Calculations on a neutral S vacancy in PdGeS (space group Pca21) (24-atom cell, from the pure elements) with AM05 (remark: doubtful: it includes the strain energy of another functional's geometry) yield a defect formation enthalpy ΔHf of 2.2 eV.
Calculations on a neutral O-site vacancy (site 6 of 8) in HfZrGe2O8 (space group Pm, monoclinic) (24-atom cell, from the pure elements) with LAK (remark: doubtful: it includes the strain energy of another functional's geometry) yield a defect formation enthalpy ΔHf of 5.1 eV.
Calculations on a neutral La vacancy (site 1 of 2) in La8Sn5Te (space group I-4) (28-atom cell, from the pure elements) with DFT-PBEsol yield a defect formation enthalpy ΔHf of 2.4 eV.
Calculations on a neutral I-site vacancy (site 2 of 2) in Sr4GeSeI2 (space group P2/m, monoclinic) (32-atom cell, from the pure elements) with DFT (LDA) (remark: doubtful: it includes the strain energy of another functional's geometry) yield a defect formation enthalpy ΔHf of 4.0 eV.
Calculations on a neutral Mg-site vacancy in Li2MgSi (space group F-43m, cubic) (64-atom cell, from the pure elements) with DFT-PBEsol (remark: doubtful) yield a defect formation enthalpy ΔHf of -0.7 eV.
Calculations on a neutral O vacancy (6-fold site) in Na2ScCrO4 (space group P2/m) (32-atom cell, from the pure elements) with DFT-PBEsol yield a defect formation enthalpy ΔHf of 6.0 eV.
With rMS-RPBEl, we obtain for a neutral P-on-Sb antisite in Sr4SbP2 (space group I-42d) (28-atom cell, from the pure elements) (remark: doubtful: it includes the strain energy of another functional's geometry) a defect formation enthalpy ΔHf of -0.4 eV.
With N12, we obtain for a neutral P-site vacancy (site 4 of 5) in TaNb3P4 (space group P1, triclinic) (32-atom cell, from the pure elements) (remark: doubtful: it includes the strain energy of another functional's geometry) a defect formation enthalpy ΔHf of 4.9 eV.
Calculations on a neutral Sn vacancy (site 2 of 2) in MgZnSn3O8 (space group Cm) (26-atom cell, from the pure elements) with DFT-PBEsol yield a defect formation enthalpy ΔHf of 10.8 eV.
With DFT-HSE06, we obtain for a neutral Ni antisite on the Au site in ScNi4Au (space group F-43m, cubic) (24-atom cell, from the pure elements) (remark: doubtful: it includes the strain energy of another functional's geometry) a defect formation enthalpy ΔHf of -1.1 eV.
With r²SCAN+SOC, we obtain for a neutral Sb-site vacancy (site 2 of 4) in In5Al2Sb7 (space group Imm2, orthorhombic) (28-atom cell, from the pure elements) (remark: doubtful: it includes the strain energy of another functional's geometry) a defect formation enthalpy ΔHf of 3.3 eV.
Calculations on a neutral Cr-on-Ni antisite in L12 CrNi3 (space group Pm-3m) (32-atom cell, Cr-rich) with SevenNet-0 (machine-learned potential) yield a defect formation enthalpy ΔHf of 0.2 eV.